Calculations on Mg₂Sc₆O (Fm3̄m, cubic) (-4.5% biaxial strain parallel to (110)) with r²SCAN yield an average DOS within approximately ±0.2 eV of the Fermi level of 0.940 states/eV per atom, an E_strained − E_unstrained of 42.65 meV per atom and an average in-plane stress (σ_xx + σ_yy)/2 (tensile > 0) of -7.663 GPa.

Calculations on V₄Fe₅Al (P4/mmm, tetragonal) with r²SCAN (remark: doubtful: the cells may be in different spin or electronic states, so their differences needn't come from the stated change) yield a volume of 12.1 Å³/atom.

Calculations on Rh3Ni (R-3m) with PBEsol yield a density ρ of 11.88 g cm⁻³, a ⟨d_NN⟩ of 2.576 Å, a length of lattice vector a of 2.646 Å, a unit cell dimension c of 25.41 Å and a mean distance d_avg of the 12 nearest atoms from the Rh site of 2.639 Å.

With HSE06, we obtain for FrKLiAuTe2 (P3m1) a computed smallest valence-to-conduction band gap at the same k-point of 0.224 eV.